Sc$_8$KB$_{12}$ (space group Pmma) by GGA-PBEsol -> ΔE$_f$ -0.70 eV atom⁻¹
NiFe$_3$Zr$_2$ (11$\bar{2}$2) (space group P6$_3$/mmc) by r²SCAN -> E$_{vac}$ − E$_F$ 3.83 eV
MoLiF$_7$ (space group P2$_1$3) by r²SCAN+U+rVV10 -> crystal density 3.48 g/cm^3, formation energy with respect to competing phases 34 meV atom⁻¹
TiZr$_2$Pb$_3$O$_{12}$ (space group P2/c) by a fit to the RPA's screening (on r²SCAN's bands) -> screening parameter μ 1.38 Å⁻¹
BeSi$_5$As$_2$ (space group P$\bar{4}$m2) by HSE06 -> calculated band gap 1.19 eV
CoLa$_2$O$_4$ (space group I4/mmm) by HSE06 -> net magnetic moment μ 0.00 Bohr magnetons per atom
Ba4Te3Br (space group I4/mmm) by r²SCAN+rVV10 -> ΔE$_f$ -2.07 eV atom⁻¹
Y2PdAu (space group Fm-3m) by r²SCAN -> crystal density 8.98 g/cm^3, formation energy with respect to competing phases 51 meV atom⁻¹, cohesive energy 4.83 eV atom⁻¹, electronic density of states at the Fermi level N(E$_F$) 0.65 per eV per atom
Ca$_4$GeSe$_5$ (space group P2$_1$/m) by r²SCAN -> crystal density 4.06 g/cm^3, formation energy with respect to competing phases 30 meV atom⁻¹, cohesive energy 4.37 eV atom⁻¹
Cd$_4$Ag$_{15}$O$_{20}$ (space group P4/m) by r²SCAN -> net magnetic moment μ 0.00 Bohr magnetons per atom
Ti4WMoBi2 (space group P4/mmm) by r²SCAN -> ΔE$_f$ -0.06 eV atom⁻¹
NaNb3N4 (space group P-3m1), (0001) surface, slab: large by learned potential, on a structure that it relaxed and DFT didn't -> CO adsorption energy E$_{ads}$ by machine-learned force field (MLFF-optimised geometry, not re-optimised with DFT) -1.76 eV